First-principles data

We ran r2SCAN+rVV10 on tetragonal AgTaF6(102) with a rhombohedral AlF3(11-20) overlayer, lattice match 3 and found that its work of separation (WoS) is 0.821 J/m^2, its closest atomic contact across the interface is 1.77 Å and its interface dipole Δ is 0.747 eV.

We ran r2SCAN+rVV10 on orthorhombic GeSe(001) with a tetragonal AgAlTe2(101) overlayer and found that its work of separation (WoS) is 0.307 J/m^2, its closest atomic contact across the interface is 2.54 Å and its interface dipole Δ is 0.164 eV.

We ran r2SCAN+rVV10 on orthorhombic NiGe(001) with a cubic ScS(100) overlayer and found that its work of separation (WoS) is 1.49 J/m^2, its closest atomic contact across the interface is 2.67 Å and its work function difference (ScS minus NiGe) is -1.84 eV.

We ran r2SCAN+rVV10 on Mo(110) on N-ended Ta2N(−12−11) (ε-Fe2N structure) and found that its interfacial cleavage energy is 4.27 J/m^2, its adhesion work (no more than twice the surface energy of the metal) is 4.27 J/m^2, its Young's contact angle is 74.5 ° and its separation between the metal and substrate slabs is 1.48 Å.

We ran r2SCAN+rVV10 on trigonal CaCd2P2(0001) with a tetragonal In(101) overlayer (remark: this method failed a lab check: work of separation) and found that its work of separation (WoS) is 0.787 J/m^2.

When cubic SrTiO3(100) with a cubic Ir(100) overlayer is calculated with r2SCAN+rVV10 (remark: this method failed a lab check: work of separation), the work of separation (WoS) is 2.93 J/m^2.

When hexagonal MgTe(10-10) with a hexagonal BeO(10-10) overlayer is calculated with r2SCAN+rVV10, the work of separation (WoS) is 0.656 J/m^2, the closest atomic contact across the interface is 2.05 Å and the interface dipole Δ is -1.61 eV.

We ran r2SCAN+rVV10 on cubic CuI(110) with a cubic ZnTe(110) overlayer and found that its work of separation (WoS) is 0.702 J/m^2, its closest atomic contact across the interface is 2.51 Å and its interface dipole Δ is 0.0123 eV.

When cubic Mg3NF3(100) with a cubic CdSe(110) overlayer is calculated with r2SCAN+rVV10, the work of separation (WoS) is 0.570 J/m^2, the closest atomic contact across the interface is 2.41 Å and the interface dipole Δ is 1.44 eV.

When tetragonal SnO2(100) with a monoclinic MgWO4(010) overlayer is calculated with r2SCAN+rVV10, the work of separation (WoS) is 0.599 J/m^2, the closest atomic contact across the interface is 2.06 Å and the interface dipole Δ is -0.819 eV.

We ran r2SCAN+rVV10 on Pm-3m MgPd(100) on I4/mcm Co2B(101) and found that its work of separation (WoS) is 3.79 J/m^2, its closest atomic contact across the interface is 2.07 Å and its work function difference (MgPd minus Co2B) is -0.248 eV.

We ran r2SCAN+rVV10 on R-3 MgTiO3(01-12) on R-3c TeO3(01-12), fit 3 and found that its work of separation (WoS) is 3.00 J/m^2, its closest atomic contact across the interface is 1.90 Å and its interface dipole Δ is -2.73 eV.

We ran r2SCAN+rVV10 on cubic BaSnO3(100) with a tetragonal V3B2(100) overlayer (remark: this method failed a lab check: work of separation) and found that its work of separation (WoS) is 3.45 J/m^2.

When cubic CdTe(110) with a cubic Pt(110) overlayer is calculated with r2SCAN+rVV10 (remark: this method failed a lab check: work of separation), the work of separation (WoS) is 2.03 J/m^2.

We ran r2SCAN+rVV10 on trigonal La2O3(0001) with a hexagonal InGaO3(0001) overlayer and found that its work of separation (WoS) is 1.27 J/m^2, its closest atomic contact across the interface is 1.83 Å and its interface dipole Δ is -0.520 eV.

We ran r2SCAN+rVV10 on Fm-3m LaBi(100) on P4/nmm PbClF(001) (remark: this method failed a lab check: work of separation) and found that its work of separation (WoS) is 0.405 J/m^2.

When R-3c Al2O3(0001) on P-3m1 CaMg2N2(0001) is calculated with r2SCAN+rVV10, the work of separation (WoS) is 2.19 J/m^2, the closest atomic contact across the interface is 1.84 Å and the interface dipole Δ is -1.29 eV.

We ran r2SCAN+rVV10 on Cmcm HfGe2(010) on Fm-3m HgF2(110) (remark: this method failed a lab check: work of separation) and found that its work of separation (WoS) is 3.74 J/m^2.

We ran r2SCAN+rVV10 on cubic ZrOS(100) with a cubic CaSe(100) overlayer and found that its work of separation (WoS) is 1.26 J/m^2, its closest atomic contact across the interface is 2.40 Å and its interface dipole Δ is 0.179 eV.

We ran r2SCAN+rVV10 on tetragonal HfSiO4(110) with an orthorhombic Li3PO4(100) overlayer and found that its work of separation (WoS) is 0.464 J/m^2, its closest atomic contact across the interface is 2.00 Å and its interface dipole Δ is 0.485 eV.

We ran r2SCAN+rVV10 on C2/m Pt3Si(10-1) on Cc Cu2GeSe3(010) (remark: this method failed a lab check: work of separation) and found that its work of separation (WoS) is 1.55 J/m^2.

We ran r2SCAN+rVV10 on Cmcm CrB(010) on F-43m BeS(110) (remark: this method failed a lab check: work of separation) and found that its work of separation (WoS) is 1.76 J/m^2.

When P6222 NbSi2(10-11) on P63mc AlN(10-10) is calculated with r2SCAN+rVV10 (remark: this method failed a lab check: work of separation), the work of separation (WoS) is 2.05 J/m^2.

When orthorhombic Bi2MoO6(110) with a cubic NaCl(100) overlayer is calculated with r2SCAN+rVV10, the work of separation (WoS) is 0.419 J/m^2, the closest atomic contact across the interface is 2.25 Å and the interface dipole Δ is -0.130 eV.

We ran r2SCAN+rVV10 on tetragonal CdZnTe2(100) [zincblende (110)] with a monoclinic HfO2(11-1) overlayer and found that its work of separation (WoS) is 0.409 J/m^2, its closest atomic contact across the interface is 1.95 Å and its interface dipole Δ is 0.0436 eV.

We ran r2SCAN+rVV10 on tetragonal AgAlTe2(110) with a cubic BaF2(110) overlayer and found that its work of separation (WoS) is 0.807 J/m^2, its closest atomic contact across the interface is 1.72 Å and its interface dipole Δ is -1.81 eV.

When tetragonal BaMoO4(001) with a tetragonal In(101) overlayer is calculated with r2SCAN+rVV10 (remark: this method failed a lab check: work of separation), the work of separation (WoS) is 0.379 J/m^2.

We ran r2SCAN+rVV10 on hexagonal MoTe2(0001) with a tetragonal MgF2(110) overlayer, lattice match 2 and found that its work of separation (WoS) is 0.269 J/m^2, its closest atomic contact across the interface is 3.13 Å and its interface dipole Δ is -0.160 eV.

We ran r2SCAN+rVV10 on cubic RbH(100) with a cubic PdSb2(100) overlayer (remark: this method failed a lab check: work of separation) and found that its work of separation (WoS) is 0.425 J/m^2.

When In(101) bonded to Hf-terminated SrHfO3(101) is calculated with r2SCAN+rVV10 (remark: this method failed a lab check: a work of adhesion's change between two substrates), the interfacial cleavage energy is 0.750 J/m^2, the adhesion work (no more than twice the surface energy of the metal) is 0.751 J/m^2 and the Young's contact angle is 63.0 °.

We ran r2SCAN+rVV10 on F-43m ZnSe(110) on P42/mnm ZnF2(110), fit 2 and found that its work of separation (WoS) is 0.329 J/m^2, its closest atomic contact across the interface is 2.10 Å and its interface dipole Δ is -0.471 eV.

We ran r2SCAN+rVV10 on monoclinic Zn3Mo2O9(001) with a hexagonal MgTe(11-20) overlayer and found that its work of separation (WoS) is 1.08 J/m^2, its closest atomic contact across the interface is 1.94 Å and its interface dipole Δ is -1.14 eV.